First-principles data

Within r2SCAN with spin–orbit coupling, Li2ThSnSe4 (space group P2/m, #10) is found to have a valence spin splitting of 0.00 meV, a valence spin splitting coefficient α of 0.00 eV Å, a conduction spin splitting of 0.00 meV and a conduction spin splitting coefficient α of 0.00 eV Å.
CsRb2TlCl4 (space group P2/m) was studied in r2SCAN with spin–orbit coupling, where its valence spin splitting equals 0.00 meV, its valence spin splitting coefficient α equals 0.00 eV Å, its conduction spin splitting equals 0.00 meV and its conduction spin splitting coefficient α equals 0.00 eV Å.
SrMgZnF6 (space group P-31c, #163) was studied in r2SCAN with spin–orbit coupling, where its valence spin splitting equals 0.00 meV, its valence spin splitting coefficient α equals 0.00 eV Å, its conduction spin splitting equals 0.00 meV and its conduction spin splitting coefficient α equals 0.00 eV Å.
K6NbAs3O (space group P213) was studied in r2SCAN with spin–orbit coupling, where its valence spin splitting equals 10 meV, its valence spin splitting coefficient α equals 0.11 eV Å and its conduction spin splitting equals 0.00 meV.